{"formula": "orthorhombic tridymite (silica)", "sg": "#20", "case": "Al at the Si position (Al_{Si}), 1-in-12 replacement", "xc": "PBE+D4", "total spin magnetic moment of the cell [Bohr magnetons]": 1, "largest on-site spin moment [Bohr magnetons]": 0.185}
{"formula": "Hf2PdAl3", "sg": "#166", "xc": "LAK", "electronic density of states near the Fermi level (within about 0.4 eV) [states/eV per atom]": 0.681}
{"formula": "diamond-cubic germanium(1 1 1)", "sg": "#227", "case": "film thickness: 10.0 Å, termination: H", "xc": "DFT (PBE)", "ionization potential (IP) [eV]": 4.51}
{"formula": "SnSi3Ge4", "sg": "#215", "xc": "GFN1-xTB (tight binding)", "polycrystalline transverse sound velocity [km s⁻¹]": 2.755, "Debye temperature Θ_D from the average sound velocity [K]": 317.7}